{"formula": "Sn2CdCuO4", "sg": "Amm2", "xc": "MACE-MPA-0 (machine-learned potential)", "remark": "doubtful: it relaxed to a cell whose proportions differ from the given one's by over 8%", "atomic volume [Å³ per atom]": 18}
{"formula": "AlCuCoTi", "sg": "Pmmm", "case": "cell parameters taken from TiCoPtAl", "xc": "DFT-PBEsol", "calculated energy band gap [eV]": 0.0}